| formula | symmetry | system | method | mean atomic volume [Å³/atom] |
|---|---|---|---|---|
| KAgSeO6 | No. 149 | under 12 GPa pressure | DFT-PBE | 12.7 |